Computed values

With r²SCAN on HSE06 geometries, we obtain for a Cd dopant on an In site ($\mathrm{Cd_{In}}$) in cubic In$_{2}$O$_{3}$ (charge +1, spin 1, on the In site with 6 O at a mean 2.19 Å, about C2 symmetry) (remark: a lower, rearranged state exists) a net spin magnetization summed over all Cd sites of 0.10 electrons, a net spin magnetization summed over all In sites of -0.05 electrons and a net spin magnetization summed over all O sites of 1.96 electrons.